- clean Si(001)-2×1, reaction SnH4(g) → SnH3* + H* (dissociative adsorption) at neighbouring atoms of two dimers in one row (bare Si and bare Si), 2.36 nm² cell: transition-state theory on r2SCAN+rVV10 (remark: this method missed its lab check on barriers; a barrierless path may exist; a state with two lone dangling bonds may have a lower, spin-polarized form) log10 of the rate constant in s⁻¹ from the adsorbed state at 400 °C 11.3, log10 of the rate constant in s⁻¹ from the adsorbed state at 600 °C 11.5, log10 of the rate constant in s⁻¹ from the adsorbed state at 800 °C 11.6, log10 of the rate constant in s⁻¹ from the adsorbed state at 1000 °C 11.6